| formula | symmetry | case | theory | result |
|---|---|---|---|---|
| Cr$_3$P | I$\bar{4}$2m | (110) in-plane biaxial strain of -1% | PBE | density of electronic states g(E) within roughly 0.4 eV on either side of the Fermi level 1.026 states/eV per atom; elastic strain energy 3.536 meV/atom; average in-plane stress (tensile positive) -4.890 GPa |
| TiWS$_3$Se | P3m1 | - | LDA | density of electronic states g(E) within roughly 0.4 eV on either side of the Fermi level 0.281 states/eV per atom |